Computed values

crystal, space group, method, avg. Bader charge (Ag) [e], avg. Bader charge (C) [e], avg. Bader charge (O) [e], avg. Bader charge (N) [e], avg. Bader charge (H) [e]
C₆H₄AgNO₂, "P2₁/c, no. 14", r2SCAN+rVV10, 0.65, 0.45, -1.24, -1.31, 0.10